Calculated properties

Lu2Mo2C3 [C2/m], -1.5% biaxial strain in the (001) plane; r2SCAN meta-GGA; longest distance from Lu to its first shell of neighbours 2.487 Å; strain normal to the (001) plane 1.098 %
Lu3AlO6 [Cmc21], +3.6% biaxial strain in the (100) plane; HSE06 hybrid DFT; longest distance from Lu to its first shell of neighbours 2.580 Å; strain normal to the (100) plane -1.781 %